rev-vdW-DF2 predicts that CH$_{3}$C(CH$_{2}$)CH$_{3}$/ε-TaN(10$\bar{1}$1) (N-terminated surface) has a shortest bond from adsorbate C to surface Ta of 2.27 Å, a shortest bond from adsorbate H to surface Ta of 2.17 Å and a longest C-C bond length within the adsorbate of 1.53 Å.